IrPt$_3$Si$_4$Zr$_2$ [P$\bar{4}$m2], neutral silicon self-interstitial (Si$_{\mathrm{i}}$), 40-atom cell, from the pure elements / r2SCAN-L (remark: doubtful: it includes the strain energy of another functional's geometry) / defect formation energy 3.5 eV